DFT results

With r²SCAN+rVV10, we obtain for the reaction O-H* + SiH3Cl → O-SiH3* + HCl (first ligand exchange) on hydroxylated α-cristobalite SiO2(101) (single silanols, 4.9 OH/nm²) (calculated in a cell of 1.63 square nanometers) a zero-point correction to the barrier height measured from the adsorbed reactants of 0.03 eV, a ZPE correction to the TS energy (relative to separated reactants) of 0.06 eV, a ZPE contribution to the adsorption energy of the intact reactant of 0.03 eV and a vibrational zero-point energy of the separated products relative to the separated reactants of -0.10 eV.